| Crystal | Space group | Case | Method | Remark | Result |
|---|---|---|---|---|---|
| Sc2WBiO8 | Cmmm | - | mBEEF | - | N(E) within ~0.4 eV of E_F 0.112 states/eV per atom |
| Zr5Sb3 | P63/mcm | neutral Sb_Zr defect (8-fold site), simulation box of 48 atoms | PBEsol | - | N(E) within ~0.4 eV of E_F 0.826 states/eV per atom |
| La3CuSiS7 | P63 | Te_S defect (site 2 of 3), 1/14 substitution | SevenNet-l3i5 (machine-learned potential) | - | ΔE_sub 1.39 eV |
| O1-nickel dioxide | - | Na_Ni defect, 1/9 substitution | r2SCAN+D3(BJ) | doubtful | lattice parameter c 4.065 angstrom |
| Pd4Ag5 | I4/mmm | (001) face, 4.0 Å thick | HSE12s | - | theoretical VBM–CBM gap 0.00 eV |
| MgAuCu2 | I4/mmm | Pd_Au defect, doped with 20% palladium | r2SCAN+SOC | - | N(E) within ~0.4 eV of E_F 0.291 states/eV per atom |
| CoNiAs | P-62m | (10-10) face, 5.2 Å thick | HSE06 | - | N(E) within ~0.2 eV of E_F 0.168 states/eV per atom |
| MoPt4 | C2/m | Zn_Pt defect, 1/24 substitution | OFR2 | - | N(E) within ~0.4 eV of E_F 0.786 states/eV per atom |